We ran DFT-LDA on Mg4IrPdGe2 [P-6m2] (remark: doubtful: it includes the strain energy of another functional's geometry) and found that its E$_{form}$ is -0.48 eV per atom.